* delafossite LaCuO2 [R-3m], (10-10)-plane biaxial strain: -0.8%: r2SCAN+D4 (remark: doubtful) orientationally averaged effective hole mass (harmonic average) 1.979 m0